* α-quartz SiO2 (P3221), Fe on Si's site, charge 0, spin 2, about C2 symmetry, nucleus: O with 2 Si at 1.61 to 1.62 Å, 3.51 Å from the atom with the most spin, mean of 2 alike: r2SCAN on HSE06 geometries (remark: in a test radical the isotropic part was over 25% off the all-electron value) isotropic part of the ¹⁷O hyperfine tensor -0.57 MHz, anisotropic ¹⁷O hyperfine coupling constant b (A∥ = a + 2b) -0.29 MHz
* alpha-Al2O3 (R-3c, No. 167), Ge on the Al site (Ge_Al), charge -2, spin 1/2, about C3 symmetry, nucleus: O with 3 Al at 1.80 to 1.88 Å and 1 Ge at 2.05 Å, 2.05 Å from the atom with the most spin, mean of 3 alike: PBEsol on HSE06 geometries (remark: this charge is never the stable one) isotropic part of the ¹⁷O hyperfine tensor 6.35 MHz, anisotropic ¹⁷O hyperfine coupling constant b (A∥ = a + 2b) -3.34 MHz, ¹⁷O nuclear quadrupole coupling e²Qq/h -2.22 MHz, ∫(ρ↑ − ρ↓) dV over the atom's Voronoi cell 0.025 electrons